First-principles data

When the etch step (*Ge)GeH2(OH) + HF(g) + H2O(g) → *GeH + GeH2F(OH)(g) + H2O(g) (HF breaking the last Ge-Ge back bond, with H2O as the proton's relay) on Ge(111):H (1 H per top Ge) (1.25 nm² surface cell) is calculated with HSE06-D3(BJ)//r2SCAN+rVV10 with a ωB97M-V cluster correction (remark: not checked against measurements), the co-adsorption energy of both molecules before reaction (negative if bound) is -0.93 eV, the reaction energy (from the separated reactants to the separated products) is -0.05 eV, the reaction energy (from the separated reactants to the adsorbed products, before desorption) is -0.61 eV and the desorption energy of both gaseous products is 0.57 eV.

When the rupture of the Si–N bond of Si(NHSiH3)(NH2)2-NHSiH3 (a molecular model of silicon nitride) by the OH⁻ anion together with the N(CH3)4⁺ cation in water (3 additional explicit water molecules, 1 M preassociated etchant, alternative associative pathway, not the lowest path found) is calculated with ωB97M-V/C-PCM//B3LYP-D4 (remark: this method missed its lab check; ωB97M-V's Si-N barriers are far below those from measured etch rates), the Gibbs energy barrier at 25 °C (largest rise from the reactants or any minimum reached first) is 51.7 kJ/mol.

When an O atom (neighbours Ga at 1.85 Å (which has 4 O), Zn at 2.07 Å (5 O), Zn at 2.09 Å (4 O), Zn at 2.31 Å (5 O)) in amorphous Ga-Zn oxide (Ga:Zn = 1:2) (defect-free, quenched sample 3, 1 eV broadening, energy scale calibrated to ZnO's measured peak) is calculated with r2SCAN with half a core hole (remark: not checked against measurements; a learned potential made the glass), the peak cross-section of the O K-edge absorption (1st of 3 peaks) is 1.00 Mb, the peak cross-section of the O K-edge absorption (2nd of 3 peaks) is 1.04 Mb and the peak cross-section of the O K-edge absorption (3rd of 3 peaks) is 0.77 Mb.

We ran TASK on an Al vacancy near the interface of Si3N4 on polar Al0.25Ga0.75N surfaces (interface 1 (Si3N4 against metal-polar (0001) Al0.25Ga0.75N), 5.8 Å into Al0.25Ga0.75N, bonded to 4 N) (remark: one site in one model; a metastable level in HSE06; the defect moves or rebonds away from this site; the same calculation in HSE06 missed its lab check) and found that its transition level above valence band of Al0.25Ga0.75N (+3/+2) is 0.88 eV and its transition level above valence band of Al0.25Ga0.75N (+2/+1) is 0.27 eV.

We ran transition-state theory on HSE06-D3(BJ)//r2SCAN+rVV10 on the etch step (*Ge)(*Si)Ge(OH)2 + H2O(g) + H2O(g) → (*Si)Ge(OH)3 + *GeH + H2O(g) (H2O breaking the Ge-Ge back bond, with a second H2O as the proton's relay; once the site has reacted with 1 H2O) on Si0.5Ge0.5(100)-(2×1), with one H on each dimer atom (at the Ge that starts bonded to O at 1.79, O at 1.80, Si at 2.40 and Ge at 2.44 Å, whose 2.44 Å bond breaks, 1.22 nm² cell) (remark: r2SCAN+rVV10 missed its lab check on barriers; one random arrangement of the alloy) and found that its log10 of the rate constant of crossing the barrier in s⁻¹ (from the adsorbed state, 25 °C) is -25.7, its log10 of the rate constant of crossing the barrier in s⁻¹ (from the adsorbed state, 250 °C) is -9.8 and its log10 of the rate constant of crossing the barrier in s⁻¹ (from the adsorbed state, 600 °C) is -1.3.

We ran PBEsol on r2SCAN geometries on V migration by the vacancy mechanism in RhSi (space group Pnma) (on Rh's site, paired with a vacancy of Rh, axes b < a < c) (remark: not checked against measurements) and found that its solute-vacancy binding energy (positive if they attract) is 0.21 eV.

We ran PBEsol on r2SCAN geometries on Zn in solid solution in nickel disilicide (space group Fm-3m) (chemical potentials bounded by the elemental phases or spontaneous vacancy formation, competing compounds not considered) (remark: not checked against measurements) and found that its equilibrium activation energy of diffusion as an interstitial, from its most stable site (Ni-rich) is 5.37 eV and its equilibrium activation energy of diffusion as an interstitial, from its most stable site (Si-rich) is 4.69 eV.

We ran PBE0-D3(BJ)//ωB97X-D3(BJ) on the gas-phase dissociative electron attachment e⁻ + Sc(NH2)(OEt)2 → Sc(OEt)2 + NH2⁻ (remark: not checked against measurements) and found that its thermochemical threshold energy at 0 K is 3.55 eV.

We ran DFT (r2SCAN) on the recoil ejection of F from the surface of initially bare cubic TaN(100), then modified (added F: 5.2 per nm²) (PKA: outermost F with 1 F–Ta bond to the surface, direction: outward normal, cell: 0.77 nm², temperature: 0 K) and found that its length of its F-Ta bond to the surface (before the kick) is 1.91 Å, its Bader charge of the kicked F (before the kick) is -0.67 e and its mean Bader charge of the Ta bonded to it (before the kick) is 2.30 e.

We ran DFT-PBEsol on B on an interstitial site at the 90° (edge) 1/2⟨111⟩ dislocation in tungsten (space group Im-3m) (1/2⟨111⟩(110) slip system, dislocation line along ⟨112⟩, one defect every 7.7 Å along the dislocation) and found that its distance of its best site from the core's centre is 1.2 Å.

When the reaction PtCl2(CO)2* → PtCl2(CO)* + CO* on Si-terminated PtSi(011) (axes b < a < c) precovered with 2.5 H per nm² (surface cell area 1.58 nm²) is calculated with RPBE//rev-vdW-DF2 (remark: a lower path, on which other bonds change too, may exist; the clean surface's value is doubtful), the energy of the transition state less that on the clean surface, both relative to the gas is 0.30 eV.

When the reaction O-H* + ZrCl4 → O-ZrCl3* + HCl (first ligand exchange) on hydroxylated monoclinic HfO2(-111), with 2.3 terminal OH and 2.3 bridging OH per nm² (1.31 nm² cell) is calculated with RPBE//r2SCAN+rVV10 (remark: not checked against measurements; other bonds change too), the adsorption energy before reaction (negative if bound) is -0.48 eV.

We ran LAK on r2SCAN geometries on an In atom (bonded to 5 O; 2.58 Å from the defect) at interstitial H (charge -1; as H on metal; nearest metals Zn at 1.6 Å, In at 2.6 Å, Zn at 2.7 Å, Ga at 3.1 Å and Zn at 3.1 Å) in In-Ga-Zn oxide (amorphous, 5:1:6 metal atomic ratio) (remark: such values missed their lab check, which had only other elements; a learned potential made the glass; usually not the lowest form at this charge; includes a lasting rearrangement of the glass) and found that its quadrupole coupling C_Q of ¹¹⁵In is 140 MHz.

When gaseous CrO2(OiPr)2 (name: diisopropoxodioxochromium) is calculated with G0W0@ωB97X-D3(BJ)//ωB97X-D3(BJ) (remark: not checked against measurements), the binding energy of occupied level 19 (counted from the highest, with levels of like energy grouped) is 24.8 eV, the binding energy of occupied level 20 (counted from the highest, with levels of like energy grouped) is 28.4 eV and the binding energy of occupied level 21 (counted from the highest, with levels of like energy grouped) is 30.7 eV.

We ran DFT (r2SCAN) on tin substituted for cobalt at the Σ11 (113)[1-10] symmetrical tilt grain boundary in fluorite-structured CoSi2 (substitutional at the most open Co site, one solute per 0.94 nm²) (remark: not checked against measurements) and found that its segregation energy from a substitutional site in bulk CoSi2 (negative if bound) is -0.62 eV.

When the reactant complex of the gas-phase abstraction Ir(EtCp)(CO)2 + O → Ir(cyclo[C(CHCH3)CHCHCHCH])(CO)2 + OH (triplet) is calculated with PW6B95-D3(BJ)//ωB97X-D3(BJ) (remark: not checked against measurements), the enthalpy at 298 K relative to the separated reactants is -58.2 kJ/mol.

When the band of the O-H stretch of OH bonded to Ga and In (one mode per cell) at the reacting site before the step O-H* + Si2Cl6 → O-Si(SiCl3)Cl2* + HCl (SiCl3 = trichlorosilyl) on amorphous InGaZnO4 with 6.9 OH per nm² (1.2 nm² cell) is calculated with DFT-PBEsol (remark: such values missed their lab check in r2SCAN+rVV10; one small patch, and a learned potential made the glass), the harmonic wavenumber is 3670 cm-1.

We ran CCSD(T)//ωB97X-D3(BJ) on RhCl3 + HBr → RhBrCl2 + HCl (gas-phase protonolysis) (remark: the same calculation in ωB97M-V missed its lab check on activation energies; a ground state's spin is unsure; its basis overbinds saddles with such heavy atoms, so the barrier is probably too low) and found that its activation enthalpy at 298 K (from separated reactants, singlet path) is -24.7 kJ/mol.

We ran hybrid DFT (HSE06) on the (F_O–Sc_Hf) defect complex in HZO (space group Pc) (polar orthorhombic phase, Hf and Zr in alternate (001) planes, charge +1, spin 1/2, on the O site with 2 Hf and 1 Zr at a mean 2.11 Å, about C1 symmetry, nucleus: O with 2 Zr at 2.06 to 2.15 Å and 1 Hf at 2.13 Å, 2.68 Å from the atom with the most spin) (remark: a lower, rearranged state exists) and found that its net p spin on the atom (in its PAW sphere) is 0.033 electrons.

We ran DFT-PBEsol on a single Sb adatom at a type-A step edge (square microfacet) of Al(111) and found that its energy at the step's foot relative to the terrace is -0.329 eV.

When a Ta_i center in zinc blende gallium(III) arsenide (charge +2, spin 3/2, about Td symmetry, nucleus: Ga with 4 As at 2.44 to 2.48 Å, 4.72 Å from the atom with the most spin, mean of 12 alike) is calculated with DD-PBE0 on HSE06 geometries, the net spin on the atom (in its Voronoi cell) is 0.010 electrons.

When an O vacancy with added Cl (charge -1; 0.6 Å into the orthorhombic Hf0.5Zr0.5O2 from the interface; nearest its centre are Cl at 0.0 Å, Zr at 2.4 Å and Hf at 2.5 Å) in a stack of orthorhombic Hf0.5Zr0.5O2(100) on amorphous SiO2 is calculated with PBEsol on HSE06 geometries (remark: atoms' shifts narrowly missed their lab check; one small model of the interface; the alloy is an ordered stand-in), the initial-state O 1s binding-energy shift caused by the defect (one atom 3.1 Å from the defect's centre) is -0.13 eV and the initial-state Zr 3d binding-energy shift caused by the defect (one atom 3.2 Å from the defect's centre) is -0.16 eV.

When the removal of one surface atom as RuF4(g) on F-covered Ru(10-10) at a coverage of 6.5 F atoms/nm², starting from the clean surface (0.92 nm² surface cell) is calculated with RPBE//r2SCAN+rVV10 (remark: not checked against measurements; an upper bound; its electronic state is in doubt; r2SCAN+rVV10's magnetism here may be an artefact), the removal energy (at the easiest site found, with any ligands taken from the surface) is 5.07 eV.

We ran DD-PBE0 on HSE06 geometries on Fe on Hf's site in HfSiO4 (space group I41/amd) (charge 0, spin 3, about C1 symmetry) (remark: the ground state is unsure) and found that its net spin on all the Fe atoms is 4.38 electrons, its net spin on all the Hf atoms is -0.01 electrons, its net spin on all the O atoms is 1.62 electrons and its net spin on all the Si atoms is 0.01 electrons.

When the gas-phase dissociative electron attachment e⁻ + Mg(OH)(Me-amd) → Mg(OH)⁻ + Me-amd (Me-amd: N,N'-dimethylacetamidinato) is calculated with r2SCAN-D4//ωB97X-D3(BJ) (remark: not checked against measurements), the thermochemical threshold energy at 0 K is 3.07 eV.

When the aqueous cleavage of the Si-O bond of Si(C(CH3)3)(OH)2-OSiH3 (a cluster model of a low-k film or a silane's monolayer) by water (microsolvated by 3 additional waters, in pure water, associative channel) is calculated with ωB97M-V/C-PCM//B3LYP-D4 (remark: this method missed its lab check; in ωB97M-V/SMD it lies below a neighboring minimum, so is no barrier from that side), the Gibbs energy of the first transition state relative to the separated reactants (Si-O forms and 2 H transfers, 25 °C) is 121.4 kJ/mol and the Gibbs energy of the second transition state relative to the separated reactants (Si-O breaks and H transfer, 25 °C) is 123.4 kJ/mol.

When the reaction Rh(CH2CHCHCH)(Cp)* → Rh(Cp)* + CH2CHCHCH* on Rh(100) is calculated with harmonic transition-state theory on rev-vdW-DF2 (remark: this method missed its lab check on barriers; an adsorbate's ring lies on the surface, and has nearly left its metal; the barrier may be too low, as DFT didn't follow the whole path), the log10 of the forward rate constant in s⁻¹ (200 °C) is 3.1, the log10 of the forward rate constant in s⁻¹ (300 °C) is 5.0 and the log10 of the forward rate constant in s⁻¹ (400 °C) is 6.3.

We ran RPBE on near-interface trivalent germanium (two Ge back bonds, one O back bond), Al2O3 on Ge(001) (0.3 Å into the Ge from interface 2, the lower (001) face of Ge against Al2O3, total charge 0, reaction: Ge• + NH3 → Ge-NH2 + H) (remark: one path at one site in one model; the bonds that change differ from those named; the released atom ends up bonded, not free; not checked against measurements) and found that its energy of the final state relative to the neutral dangling bond alone and NH3 in the gas is 1.47 eV.

We ran RPBE on r2SCAN+rVV10 geometries on (001)-oriented polar orthorhombic HfO2 (space group Pca2_1) between short-circuited (110)-oriented tungsten electrodes (8 cation planes thick, bcc W strained to fit the film, abrupt single-domain model, polarization counted from cubic fluorite, with 1/2 N added for each outermost cation at its top interface, polarized toward the top interface) (remark: not checked against measurements) and found that its shift of the top interface's electron barrier from the stoichiometric interface's is -0.34 eV.

We ran DFT (r2SCAN) on vacancy-mediated Cr diffusion in RuTi (space group Pm-3m) (substitutional on the Ti site, paired with V_Ti) and found that its Bader charge of Cr (in the lowest state) is 0.77 e, its magnetic moment of Cr (in the lowest state) is 2.32 μB, its relaxation volume (in the lowest state) is -8.4 Å³, its shortest Cr-Ru distance (in the lowest state) is 2.60 Å and its shortest Cr-Ti distance (in the lowest state) is 3.02 Å.

We ran DD-PBE0 on HSE06 geometries on Ru on Ti's site in rutile TiO2 (space group P42/mnm) (charge +2, spin 1, about C2 symmetry, nucleus: O with 3 Ti at 1.93 to 1.99 Å, 3.98 Å from the atom with the most spin, mean of 2 alike) and found that its isotropic ¹⁷O hyperfine coupling a is -0.51 MHz, its axial ¹⁷O hyperfine coupling b (A∥ = a + 2b) is -0.54 MHz, its quadrupole coupling eQVzz/h of ¹⁷O is 1.46 MHz and its net spin on the atom (in its Voronoi cell) is 0.005 electrons.

When the CH3C(CH3)N* → CH3C(CH2)N* + H* step on a η2-CuAl(001) slab with Al/Cu termination, Miller indices referred to axes b < c < a is calculated with harmonic transition-state theory on optB88-vdW//rev-vdW-DF2 (remark: the same calculation in rev-vdW-DF2 missed its lab check on barriers), the log10 of the forward rate constant in s⁻¹ (200 °C) is 2.2, the log10 of the forward rate constant in s⁻¹ (300 °C) is 3.9, the log10 of the forward rate constant in s⁻¹ (400 °C) is 5.0 and the log10 of the backward rate constant in s⁻¹ (300 °C, per site at unit coverages) is 3.3.